Calculated properties

compound, space group, case, method, result
monoclinic F6 Gd1 K3, "P2_1/c, #14", 155Gd Mössbauer parameters, r²SCAN, δ(Gd) relative to the SmPd3 source 0.55 mm/s; quadrupolar coupling constant at the Gd nucleus 2.39 mm/s; electric field gradient Vzz at Gd 5.42 ×10²¹ V/m²; gadolinium electric field gradient (EFG) asymmetry parameter 0.45
cubic Cl6 Cs2 Gd1 K1, "Fm-3m, #225", 155Gd Mössbauer parameters, r2SCAN+rVV10, δ(Gd) relative to the SmPd3 source 0.49 mm/s; quadrupolar coupling constant at the Gd nucleus 0.00 mm/s